Calculated properties

1. a free-standing (010) film of 4 cation layers cut from monoclinic (P21/c) ZrO2, bare: r2SCAN+rVV10 (remark: not checked against measurements; the film left that phase as it relaxed, and what it became depends on the search) mean bond length in cation layer 1 (counted from the surface, mean of both faces) 2.089 Å, mean bond length in cation layer 2 (counted from the surface, mean of both faces) 2.144 Å
2. substrate-free HfO2 film 4 cation layers thick, cut parallel to the (100) plane of the cubic Fm-3m crystal, bare surfaces: r2SCAN+rVV10 (remark: not checked against measurements; the film left that phase as it relaxed, and what it became depends on the search) mean bond length in cation layer 1 (counted from the surface, mean of both faces) 2.039 Å, mean bond length in cation layer 2 (counted from the surface, mean of both faces) 2.092 Å
3. unsupported (101) nanosheet comprising 8 cationic layers of orthorhombic Pca21-Hf0.5Zr0.5O2, polar axis c, Hf and Zr in alternate planes, at +3% biaxial strain, with 1 × (OH⁻ added on the positive face and H⁺ added on the negative face) per 39 Å² cell: r2SCAN+rVV10 (remark: not checked against measurements) mean bond length in cation layer 1 (counted from the polarization's positive face) 2.097 Å, mean bond length in cation layer 2 (counted from the polarization's positive face) 2.127 Å, mean bond length in cation layer 3 (counted from the polarization's positive face) 2.152 Å, mean bond length in cation layer 4 (counted from the polarization's positive face) 2.152 Å, mean bond length in cation layer 5 (counted from the polarization's positive face) 2.155 Å, mean bond length in cation layer 6 (counted from the polarization's positive face) 2.149 Å